First-principles data

We ran RPBE on rescaled r2SCAN geometries on cleavage through a sheet of Co on Ru sites in the (0001) plane of Ru (P63/mmc) (15.79 Co per nm² or 1 per primitive cell of the plane, neutral cell, cut between atomic planes 2.13 Å apart) (remark: not checked against measurements) and found that its Griffith work of fracture after relaxation (both fracture surfaces together) is 4.17 J/m². We ran r2SCAN+rVV10 on r2SCAN geometries on cleavage fracture on a (100) plane decorated with Rh_Mo substitutional defects in Mo (molybdenum) (Im-3m) (rhodium sheet concentration 2.52/nm², equivalent to 1 in every 4 primitive planar cells, neutral supercell, split at an interlayer distance of 1.58 Å) (remark: not checked against measurements; r2SCAN probably overstates the clean faces' magnetism) and found that its Griffith work of fracture after relaxation (both fracture surfaces together) is 6.72 J/m². We ran r2SCAN+rVV10 on r2SCAN geometries on cleavage fracture on (10-11) planes in LiNbO3 (lithium metaniobate) (R3c) (LiNbO3 structure type, corrugated cleavage plane, 0.60 Å interlock, both surfaces O-terminated) (remark: not checked against measurements; may depend on the slab's thickness; the slab may have begun to change phase, so it may depend on the thickness) and found that its relaxed cleavage energy (sum over both faces, 1×1 cell) is 3.06 J/m². We ran r2SCAN on cleavage on the (110) plane of GaN (F-43m) (cut between atomic planes 1.59 Å apart, with Ga and N outermost on both sides) (remark: not checked against measurements) and found that its relaxed cleavage energy (sum over both faces, 1×1 cell) is 4.02 J/m², its rigid W_sep (both faces together, unrelaxed) is 5.10 J/m², its ideal cleavage strength (rigid separation) is 38.8 GPa, its opening displacement at peak traction is 0.52 Å and its rigid W_sep per broken bond is 2.28 eV. We ran RPBE on rescaled PBEsol geometries on brittle cleavage on a (100) plane containing an interstitial hydrogen layer in Fe (elemental iron) (Im-3m) (hydrogen sheet concentration 3.22/nm², equivalent to 1 in every 4 primitive planar cells, neutral supercell, split at an interlayer distance of 1.39 Å) (remark: not checked against measurements) and found that its Griffith work of fracture after relaxation (both fracture surfaces together) is 4.16 J/m². When cleavage fracture on (111) planes in PbSe (lead monoselenide) (Fm-3m) (stepped cleavage surface, 4.37 Å × 7.57 Å surface cell) is calculated with HSE06 on r2SCAN geometries (remark: not checked against measurements; may depend on the slab's thickness), the relaxed cleavage energy (sum over both faces, most stable structure found in r2SCAN) is 0.659 J/m².